crystal; symmetry; case; method; result
HfSe; P-6m2; (10-12) surface; r2SCAN+rVV10; specific surface energy 1.69 J m⁻²
trigonal bismuth indium telluride (Bi2In2Te5); P-3m1, #164; -; vdW-DF-cx; V/N 31.9 Å3/atom